DFT results

1. CoAlSi in P21/m: HSE03 density of states within about 0.2 eV of the Fermi level 0.384 states/eV per atom, shear modulus (Hill average) 86.71 GPa, Young's modulus (Hill average) 219.7 GPa, Poisson's ratio (Hill average) 0.267, longitudinal speed of sound in a polycrystal 7.571 km/s, transverse speed of sound in a polycrystal 4.270 km/s
2. Ta2Se in P4/nmm, No. 129, +2.4% uniaxial strain along [100]: rVV10 density of states within about 0.2 eV of the Fermi level 0.649 states/eV per atom, energy relative to the unstrained cell 5.324 meV/atom, uniaxial stress, positive in tension 3.687 GPa